With r2SCAN, we obtain for LuPtAu (space group P6̄2m, #189) an atomic volume of 20 A^3/atom.
With r²SCAN+U, we obtain for MgMnScO₄ (space group P2/m, #10) an atomic volume of 11 A^3/atom.
With r2SCAN, we obtain for SrSc₂TiS₆ (space group C2/c, #15) an atomic volume of 24 A^3/atom.
With r²SCAN+rVV10, we obtain for Sn₂TaO₆ (space group Pnna, #52) an atomic volume of 12 A^3/atom.